Computed values

According to optB88-vdW, a neutral Ni vacancy (4-fold site) in Y2RuNi3Ga4 (P-4m2) (30-atom cell) has an electronic DOS in a window of about ±0.4 eV centered on the Fermi energy of 0.644 states/eV per atom.

At the PBEsol level, the (010) surface plane of scandium titanium antimonide (ScTi2Sb) (Cmcm) (9.8 Å slab) shows an electronic DOS in a window of about ±0.2 eV centered on the Fermi energy of 1.513 states/eV per atom.